First-principles data

ZrTiAs (space group I4/mmm) by PBEsol => resistivity of a square wire of width 8 nm at 300 K 31.6 μΩ·cm
MgIr2Ga (space group Fm-3m) by PBEsol => resistivity of a square wire of width 8 nm at 300 K 12.4 μΩ·cm
CaNi2P2 (space group I4/mmm) by PBEsol => resistivity of a square wire of width 8 nm at 300 K 18.6 μΩ·cm
CaIr$_2$Ge$_2$ (space group I4/mmm) by PBEsol => resistivity of a square wire of width 8 nm at 300 K 25.1 μΩ·cm
MgRh2Al (space group Fm-3m) by PBEsol => resistivity of a square wire of width 8 nm at 300 K 15.8 μΩ·cm
LiSn (space group P4/mmm) by PBEsol => resistivity of a square wire of width 8 nm at 300 K 10.9 μΩ·cm
B11 TiAg (space group P4/nmm) by PBEsol => resistivity of a square wire of width 8 nm at 300 K 17.5 μΩ·cm
Pt$_5$InP (space group P4/mmm) by PBEsol => resistivity of a square wire of width 8 nm at 300 K 32.7 μΩ·cm
LiPdAl$_2$ (space group Fm$\bar{3}$m) by PBEsol => resistivity of a square wire of width 8 nm at 300 K 15.3 μΩ·cm
LiNbB4 (space group P6/mmm) by PBEsol => resistivity of a square wire of width 8 nm at 300 K 31.5 μΩ·cm
SrTl2 (space group P63/mmc) by PBEsol => resistivity of a square wire of width 8 nm at 300 K 76.3 μΩ·cm
NaY$_2$Po$_3$ (space group P$\bar{3}$m1) by PBEsol => resistivity of a square wire of width 8 nm at 300 K 74.5 μΩ·cm